[DFT (PBEsol)] P substituting for Al at the Σ3 (112)[1-10] symmetric tilt grain boundary in CsCl-type NiAl, 1.24 solute atoms per nm² (remark: not checked against measurements): ΔE_seg, most stable site, referenced to the like site in bulk NiAl (negative for binding) = -0.36 eV